## cubic Y2O3 in Ia-3, Co on Y's site, charge -2, spin 1, on the Y site with 6 O at a mean 2.28 Å, about C1 symmetry, nucleus: Y with 6 O at 2.21 to 2.36 Å, 3.26 Å from the atom with the most spin
DD-PBE0 on HSE06 geometries results
remark: hardly checked against measurements for such a metal; the isotropic part lacks core polarization
⁸⁹Y isotropic hyperfine coupling constant: 3.71 MHz
Y-89 axial HFCC b (A∥ = a_iso + 2b): 0.47 MHz